{"compound": "InGaZnO4 in the amorphous state", "system": "Ga atom (bonded to 4 O at 1.86 to 1.90 Å), quenched structure 5, no defects", "method": "r²SCAN with semicore states", "remark": "such values missed their lab check; a learned potential made the glass", "quadrupole coupling C_Q of ⁷¹Ga [MHz]": -12.3}